DFT results

compound & space group & method & result \\
\hline
NaPt$_2$P (sodium platinum phosphide) & P4/nmm & r²SCAN & energy of formation -0.5 eV/atom \\
Cu$_4$KTe$_3$Se & R$\bar{3}$m & r²SCAN & net moment 0.0 μB/atom \\
YFe$_2$H$_6$ (yttrium iron hydride) & F$\bar{4}$3m & r²SCAN & theoretical least direct gap 0.33 eV \\
Cu$_2$CdHfTe$_4$ (copper cadmium hafnium telluride) & P$\bar{4}$2m & HSEsol & theoretical band gap 1.8 eV \\
RbVBr$_3$ (rubidium vanadium bromide) & C222$_1$ & r²SCAN+rVV10 & theoretical least direct gap 2.29 eV \\
beta-iron tetraphosphide & C2/c & PBE & net moment 0.0 μB/atom \\
Gd$_4$N$_2$Se$_3$ & C2/m & r²SCAN & shear modulus 38 GPa; Young's modulus 96 GPa \\
Pr$_3$Mg$_3$CuAg$_2$ intermetallic & P$\bar{6}$2m & PBE & energy of formation -0.2 eV/atom \\